DFT results

BaMgIn (P4/nmm) by r2SCAN meta-GGA → formation energy per atom -0.44 eV/atom
Ba3ZnGe3 (C2/m, no. 12) by r2SCAN meta-GGA → formation energy per atom -0.61 eV/atom
Ba8SnGe2 (C2/m, no. 12) by r2SCAN meta-GGA → formation energy per atom -0.47 eV/atom
dhcp Y (P63/mmc) by r2SCAN meta-GGA → formation energy per atom 0.03 eV/atom
Tl2CaPbBr6 (P21/c, no. 14) by r2SCAN+rVV10 → formation energy per atom -1.38 eV/atom
Y3In2Ga2 (C2/m) by r2SCAN meta-GGA → formation energy per atom -0.66 eV/atom
Mg2HfS4 (P4122, no. 91) by r2SCAN meta-GGA → formation energy per atom -1.72 eV/atom
YCu6O8Cl (Fm-3m, no. 225) by r2SCAN meta-GGA → formation energy per atom -1.28 eV/atom
PbCrSn2Cl8 (P-1, no. 2) by r2SCAN+U+rVV10 → formation energy per atom -1.19 eV/atom
KCoIO6 (P312, no. 149) by r2SCAN meta-GGA → formation energy per atom -0.92 eV/atom
LaCu2Zn2 (I4/mmm, no. 139) by r2SCAN meta-GGA → formation energy per atom -0.24 eV/atom
Na2CoHfF8 (Cmmm) by r2SCAN+U → formation energy per atom -3.28 eV/atom
NbMnRuRh (F-43m, no. 216) by r2SCAN meta-GGA → formation energy per atom -0.43 eV/atom
Y2Cu4ZnGe3 (P-4m2, no. 115) by r2SCAN meta-GGA → formation energy per atom -0.52 eV/atom
Pd13Cu2 (P-1, no. 2) by r2SCAN meta-GGA → formation energy per atom -0.02 eV/atom
RbMgAsO4·6H2O (Pmn21) by r2SCAN+rVV10 → formation energy per atom -1.40 eV/atom
Pb3As2Te6 (R-3m, no. 166) by r2SCAN+rVV10 → formation energy per atom -0.22 eV/atom
Ti2Ni3Pt3 (Pmmm, no. 47) by r2SCAN meta-GGA → formation energy per atom -0.74 eV/atom
WPt6In (P4/mmm, no. 123) by r2SCAN meta-GGA → formation energy per atom -0.34 eV/atom
Tl3In3CrBr8 (C2/m, no. 12) by r2SCAN+U+rVV10 → formation energy per atom -0.80 eV/atom
La4CoPd (C2/c, no. 15) by r2SCAN meta-GGA → formation energy per atom -0.27 eV/atom
Ca2Rh5AlP2 (P4/mbm, no. 127) by r2SCAN meta-GGA → formation energy per atom -0.90 eV/atom
Fr2AgBi (Cmcm, no. 63) by r2SCAN+rVV10 → formation energy per atom -0.38 eV/atom
BaHf4Se8 (R-3m, no. 166) by r2SCAN+rVV10 → formation energy per atom -1.65 eV/atom